In2Al2GaP4As (Imm2)
functional: r²SCAN
mean interatomic distance between gallium and its 4 nearest neighbouring atoms: 2.406 Å

In4Ga2AlAsSb6 (Cm)
functional: r²SCAN
mean interatomic distance between gallium and its 4 nearest neighbouring atoms: 2.670 Å
mean interatomic distance between indium and its 4 nearest neighbouring atoms: 2.797 Å

intermetallic Y4Co4InGa (C2/m)
functional: r²SCAN
mean interatomic distance between gallium and its 4 nearest neighbouring atoms: 2.561 Å
mean interatomic distance between indium and its 4 nearest neighbouring atoms: 2.690 Å

AlGa3N2PAs (Cm)
functional: r²SCAN
mean interatomic distance between gallium and its 4 nearest neighbouring atoms: 2.194 Å
mean interatomic distance between aluminum and its 4 nearest neighbouring atoms: 2.144 Å

InGa3As4 (indium gallium arsenide) (Cm)
functional: HSE
mean interatomic distance between gallium and its 4 nearest neighbouring atoms: 2.476 Å

Al2Ga2TiO8 (aluminum gallium titanium oxide) (C2/m)
functional: HSE
mean interatomic distance between gallium and its 4 nearest neighbouring atoms: 1.962 Å
mean interatomic distance between aluminum and its 4 nearest neighbouring atoms: 1.766 Å

Ga2ScAsS3 (Cm)
functional: r²SCAN
mean interatomic distance between gallium and its 4 nearest neighbouring atoms: 2.366 Å

Ga2SeS (P2/m)
functional: HSE06+D3
mean interatomic distance between gallium and its 4 nearest neighbouring atoms: 2.407 Å

InAl2GaAs2Sb2 (Pm)
functional: r²SCAN
mean interatomic distance between gallium and its 4 nearest neighbouring atoms: 2.606 Å
mean interatomic distance between aluminum and its 4 nearest neighbouring atoms: 2.561 Å

In2GaAlSb3As (P1)
functional: HSE
mean interatomic distance between gallium and its 4 nearest neighbouring atoms: 2.619 Å

In2GaN3 (indium gallium nitride) (Pm)
functional: HSE
mean interatomic distance between gallium and its 4 nearest neighbouring atoms: 1.991 Å

Al2Ga2GeO8 (C2/m)
functional: r²SCAN
mean interatomic distance between gallium and its 4 nearest neighbouring atoms: 1.952 Å
mean interatomic distance between aluminum and its 4 nearest neighbouring atoms: 1.765 Å